Within optB88-vdW//rev-vdW-DF2, the reaction AlH(N(CH3)2)* → AlH* + N(CH3)2* on Al/Ni-terminated NiAl(110) (remark: the same calculation in rev-vdW-DF2 missed its lab check) is found to have an activation energy from the adsorbed reactant of 1.05 eV. the reaction SiH2F2* → SiH2F* + F* on Si-terminated tetragonal WSi2(112) was studied in optB88-vdW//rev-vdW-DF2 (remark: the same calculation in rev-vdW-DF2 missed its lab check), where its activation energy from the adsorbed reactant equals 0.62 eV and its saddle-point energy with respect to the gaseous reactant equals 0.32 eV. Within RPBE//rev-vdW-DF2, the reaction SiFI2* → SiI2* + F* on Si-terminated IrSi(011) (axes b < a < c) is found to have an activation energy from the adsorbed reactant of 0.54 eV. Within r2SCAN+rVV10//rev-vdW-DF2, the dissociation of adsorbed CH₃C(CH₂)O into adsorbed CH₂C(CH₂)O and H on Ru(101̄5) (remark: the same calculation in rev-vdW-DF2 missed its lab check) is found to have an activation energy from the adsorbed reactant of 0.39 eV. the dissociation step O₂(a) → 2 O(a) over Ir(111) with an acac surface density of 3.1 nm⁻² (1.61 nm² cell, acac: acetylacetonate) was studied in rev-vdW-DF2 (remark: this method missed its lab check on clean surfaces' barriers; the layer rearranges into a lower form than its reference; an adsorbed state may be short-lived; the layer has a lower arrangement that the search missed; the barrier may be far too high, as the path may not begin at the reactant's lowest pose; counts from the reactant's rearranged layer; the top may be too high, as its layer is in a higher form than the reactant's; the search may have missed a lower arrangement of the layer), where its activation energy from the adsorbed reactant equals 0.39 eV. I atom transfer from adsorbed AlFI to the Al-terminated Al₃Ta(110) surface, leaving AlF* was studied in optB88-vdW//rev-vdW-DF2 (remark: the same calculation in rev-vdW-DF2 missed its lab check; the saddle has no imaginary mode on a rigid slab), where its activation energy from the adsorbed reactant equals 0.62 eV. the reaction Rh(acac)(cod)* → Rh(cyclo[CH2CH2CHCHCH2CHCHCH])(acac)* + H* on Rh(111) precovered with 5.1 H per nm² (1.57 nm² cell, acac: acetylacetonate, cod: 1,5-cyclooctadiene) was studied in optB88-vdW//rev-vdW-DF2 (remark: the same calculation in rev-vdW-DF2 missed its lab check on clean surfaces' barriers), where its activation energy from the adsorbed reactant equals 1.01 eV. Within rev-vdW-DF2, the decomposition of surface-bound SiI₃N(CH₃)₂ to surface-bound N(CH₃)₂ and SiI₃ on silicon-terminated TaSi₂(101̄2) (remark: this method missed its lab check; only an estimate, as no saddle converged; further bonds break past the saddle) is found to have an activation energy from the adsorbed reactant of 0.07 eV and a saddle-point energy with respect to the gaseous reactant of -0.88 eV.